| Crystal | Case | Theory | Remark | Height of the crossing point above the initial-state minimum in the configuration coordinate diagram, electron capture at q = -3 [eV] |
|---|---|---|---|---|
| monoclinic HfO2 | gold substitutional on hafnium, total magnetic moment 0 μB for q = -3 and 1 μB for q = -4 | DD-r2SCAN | it has rearranged away from the named sites; one charge is never the lowest (negative U); such barriers missed their lab check, and real ones can be far lower | 0.19 |